## Mg5ZnGa2 in P63/mmc, Au substituting for Mg (4-fold site), 1 in 30
r2SCAN+SOC results
remark: doubtful: it includes the strain energy of another functional's geometry
energy of substitution: -0.76 eV

## Ba2PdPH in P2_1/m, (010) face, 8.8 Å thick film
HSE06 hybrid DFT results
ionization potential: 2.86 eV

## NaF3 in R-3m, (11-20) face, 3.7 Å thick film
GGA-PBEsol results
surface energy σ: 0.20 J/m²

## Hf3Cr2N5 in I4/mmm, (001) face, 10.9 Å thick film
HSE06 hybrid DFT results
largest local magnetic moment (spin contribution): 3.121 μB